Calculated properties

Compound; Symmetry; Case; Functional; Result
GeSi2O6; C2, No. 5; ε_[001] = +0.8%, uniaxial; DFT (PBEsol); "largest Si–ligand distance in the first coordination shell 1.642 Å; ⟨ε⊥⟩ -0.184 %"
ZrTiSi2; Pmn2_1, No. 31; ε_biax = -4.5% in the (001) plane; DFT (PBE); "largest Si–ligand distance in the first coordination shell 2.896 Å; εzz (z normal to the (001) plane) 2.603 %"
Ge3SiO8; P2, No. 3; ε_biax = -1.5% in the (100) plane; DFT (PBEsol); "largest Si–ligand distance in the first coordination shell 1.837 Å; εzz (z normal to the (100) plane) 1.257 %"
HfSi3O8; Fmm2, No. 42; 3 GPa; DFT (PBEsol); "largest Si–ligand distance in the first coordination shell 1.614 Å; relative volume change -2.739 %"
MoCr2Si6; C222, No. 21; ε_biax = -0.8% in the (001) plane; DFT (PBE); "largest Si–ligand distance in the first coordination shell 2.626 Å; εzz (z normal to the (001) plane) 0.441 %"
WGeSi; Cmmm, No. 65; ε_biax = -2.4% in the (001) plane; DFT (PBE); "largest Si–ligand distance in the first coordination shell 2.704 Å; εzz (z normal to the (001) plane) 0.879 %"
FeB-type TiSi; Pnma, No. 62; ε_[010] = -1.6%, uniaxial; r2SCAN meta-GGA; "largest Si–ligand distance in the first coordination shell 2.774 Å; ⟨ε⊥⟩ 0.475 %"
NdGeSi; Imma, No. 74; ε_biax = -3% in the (001) plane; DFT (PBE); "largest Si–ligand distance in the first coordination shell 2.498 Å; εzz (z normal to the (001) plane) 4.005 %"